First-principles data

At the r²SCAN+D3(BJ) level, Te3SeO8 (Pm) shows a conduction-band effective mass of 0.91 m_e.